According to N12, tetragonal GaAlNi8Y4Ge6 (I-42m) (remark: doubtful: it includes the strain energy of another functional's geometry) has an excess enthalpy over a mechanical mixture of P-4m2 Y2Ni4GaGe3 and P-4m2 Y2Ni4AlGe3 of -0.429 meV atom⁻¹.